Computed values

Calculations on γ-SeO$_{2}$ (Pmc2$_{1}$, no. 26) with rev-vdW-DF2 yield a m$_{h}$* (harmonic average over directions) of 2.742 m_e. Calculations on trigonal MgZnO$_{2}$ (P3m1, no. 156) (-1.5% uniaxial strain parallel to [11$\bar{2}$0]) with PBEsol (remark: doubtful) yield a m$_{h}$* (harmonic average over directions) of 0.760 m_e. With EV93, we obtain for monoclinic CaGa$_{4}$O$_{7}$ (C2/c, no. 15) (+1.5% uniaxial strain parallel to [010]) (remark: doubtful) a m$_{h}$* (harmonic average over directions) of 1.979 m_e. Calculations on HfCrRuAl (F-43m) with r2SCAN (remark: doubtful: the gap is so narrow that the bands may be inverted) yield a m$_{h}$* (harmonic average over directions) of 0.134 m_e. With rev-vdW-DF2, we obtain for tetragonal SeO$_{3}$ (P$\bar{4}$2$_{1}$c, no. 114) (under 6 GPa pressure) (remark: doubtful) a m$_{h}$* (harmonic average over directions) of 4.420 m_e. With AM05, we obtain for monoclinic Cs$_{2}$HgPo$_{2}$ (C2/m, no. 12) a m$_{h}$* (harmonic average over directions) of 0.546 m_e. With LDA, we obtain for BaSrZr2O6 (I-42m) (remark: doubtful) a m$_{h}$* (harmonic average over directions) of 2.504 m_e. Calculations on NaAgTlAlS4 (I-4) (on the lattice of CuAgTlAlS4) with mBJ yield a m$_{h}$* (harmonic average over directions) of 1.775 m_e.